compound	space group	system	method	remark	result	experiment
Co4Si	I4/m, #87	spins ferromagnetic	WC	doubtful: it includes the strain energy of another functional's geometry	formation energy -0.22 eV/atom	-
Sn3Cu5Ni4	P3m1, #156	-	HSE06	-	formation energy -0.09 eV/atom	-
NiCoW2Nb4	R-3m, #166	-	MACE-MPA-0 (machine-learned potential)	-	G_VRH 64.45 GPa; Hill-averaged Young's modulus 175.5 GPa; C11 300.0 GPa; C12 169.3 GPa; C13 162.5 GPa; C33 309.0 GPa	-
Ga2Mg2Te2Se3	P-3m1, #164	-	r²SCAN+D3(BJ)	-	Hill-averaged Young's modulus 35.53 GPa; C11 74.16 GPa; C12 47.25 GPa; C13 15.85 GPa; C44 9.81 GPa	-
Au3Mg4Ge	R-3m, #166	-	PET-MAD-S 1.6 (machine-learned potential)	-	formation energy -0.47 eV/atom	-
ScRbO2	R-3m, #166	-	PBEsol0	-	calculated E_g (direct) 5.993 eV	-
HgRbCsTe	P-43m, #215	-	HSE06	-	formation energy -0.84 eV/atom	-
Al2Mn5	R-3m, #166	-	PBEsol+DMFT	-	calculated electronic band gap 0.00 eV	-
ordered Mg0.5Hg0.5S0.25Se0.75	P3m1, #156	-	HSE06	-	calculated electronic band gap 1.02 eV	-
vacancy-ordered double perovskite Rb2PtCl6	Fm-3m	+1% biaxial strain in the (001) plane, other dimensions held	HSE06	-	calculated E_g (direct) 3.303 eV	-
orthorhombic perovskite TiBaO3	-	+3.6% shear strain between [001] and [010]	HISS+SOC	-	CBM effective mass 0.78 m_e	unstrained TiBaO3 (P4mm): electron mass = 6.5 m_e
AgCuBa2Sb2	P-6m2, #187	-1% uniaxial strain along [11-20]	PET-MAD-S 1.6 (machine-learned potential)	-	volume per atom 30.5 Å3/atom	-